First-principles data

hybrid DFT (HSE06) predicts that In3PAsSb (Imm2, orthorhombic) has a calculated minimum vertical band gap of 0.641 eV. HSE06@PBE predicts that MoSeS (P-3m1, trigonal) (under biaxial strain of +0.8% in the (0001) plane) has a calculated minimum vertical band gap of 1.075 eV. DFT-PBE gives AlGaNSb (Pc, monoclinic) (+1% uniaxial deformation along [001]) a calculated bandgap of 0.0 eV. DFT (r2SCAN) gives Ge3C2Si (P6_3/mmc, hexagonal) a heat of formation of 1.0 eV per atom. DFT-PBEsol gives a two-dimensional crystal of Bi3SbSe2Te4 (strained -0.75% along both in-plane axes) a calculated bandgap of 0.9 eV. optB88-vdW gives ScBN2 (Pmm2, orthorhombic) (remark: doubtful: it includes the strain energy of another functional's geometry) a heat of formation of -1.0 eV per atom. DFT-PBE gives NiAuSn6Bi2 (C2) (-1.5% biaxial strain in the (010) plane) an electronic density of states near the Fermi level (within about 0.2 eV) of 0.449 states/eV per atom. PET-OMat-S (machine-learned potential) predicts that In5GaSbBi5 (Pmm2, orthorhombic) (remark: doubtful: it includes the strain energy of another functional's geometry) has a heat of formation of 0.1 eV per atom. DFT-PBE predicts that a sheet of SnO2 has a calculated minimum vertical band gap of 3.243 eV. DFT-PBEsol predicts that CoGe (Pm-3m, cubic) has a magnetization M of 0.3 μ_B/atom. HSEsol gives a sheet of GaSe (-0.8% uniaxial strain along a shortest lattice vector) a calculated minimum vertical band gap of 3.178 eV. DFT (r2SCAN) predicts that NbSTe (R3m, rhombohedral) has a heat of formation of -0.9 eV per atom. DFT-PBEsol gives Cu2InAlO4 (P-3m1, trigonal) an average volume per atom of 12 Å³/atom. DFT (r2SCAN) predicts that Ni2PbSb3O8 (Ama2, orthorhombic) has a maximum spin magnetic moment on a single atom of 1.750 μB. GLLB-SC gives CsPb2Cl5 (I4/mcm, tetragonal) (at 3 GPa) an orientationally averaged effective hole mass (harmonic average) of 1.603 m_e. DFT-PBE predicts that Nb2Ru3Ag (R-3m, rhombohedral) has a heat of formation of 0.3 eV per atom. PET-MAD-S 1.6 (machine-learned potential) gives WC-type TaC (remark: without LO-TO splitting) an ω_max(Γ) of 431 1/cm. hybrid DFT (HSE06) gives Ba3Zr2TiO9 (P4/mmm, tetragonal) (+0.5% uniaxial deformation along [110]) a calculated bandgap of 3.2 eV. SevenNet-0 (machine-learned potential) gives TiZrTe4 (P2/m, monoclinic) (remark: doubtful: it includes the strain energy of another functional's geometry) a heat of formation of -0.8 eV per atom. SCAN predicts that Zn2Ge2AsP3 (C2, monoclinic) (at 6 GPa) has an orientationally averaged effective hole mass (harmonic average) of 0.216 m_e. DFT-PBEsol gives MgHfAgTl (F-43m) an average volume per atom of 20 Å³/atom. DFT-PBE gives Ge4TiSnO8 (P2/m) (remark: doubtful) an orientationally averaged effective hole mass (harmonic average) of 1.244 m_e. DFT-PBEsol gives Cs2Se (Fdd2, orthorhombic) an average volume per atom of 46 Å³/atom. HSE06@PBE gives low cristobalite (SiO2) (-1% uniaxial deformation along [001]) a calculated bandgap of 7.3 eV. Experiment gives unstrained SiO2 (hexagonal, P3121) a band gap of 8.9 eV (direct). DFT (r2SCAN) gives LuCuSn (P6_3mc, hexagonal) an average volume per atom of 20 Å³/atom. DFT-PBE predicts that Sr2ZrTiO6 (P4mm, tetragonal) (remark: doubtful) has an orientationally averaged effective hole mass (harmonic average) of 1.516 m_e. DFT-PBE predicts that Ag2ZrWO6 (R-3, rhombohedral) has a heat of formation of -1.9 eV per atom. DFT (LDA) predicts that zinc-blende GaBi (F-43m) has an average volume per atom of 31 Å³/atom. DFT-PBEsol predicts that GaAlN2 (P3m1, trigonal) (under biaxial strain of -1.6% in the (0001) plane) has a calculated bandgap of 2.6 eV. MACE-MPA-0 (machine-learned potential) predicts that MnFeNi2 (Pmmm, orthorhombic) (under biaxial strain of -0.75% in the (010) plane) has a strain energy E_s of 0.893 meV atom⁻¹ and a mean in-plane stress σ_∥ (positive = tensile) of -1.684 GPa. PET-OMat-S (machine-learned potential) gives Sc2AlN3 (P-3m1, trigonal) a C44 of 128.7 GPa. B3LYP gives Cd2AsCl (P3m1, trigonal) (under biaxial strain of -1% in the (0001) plane) a calculated bandgap of 0.0 eV.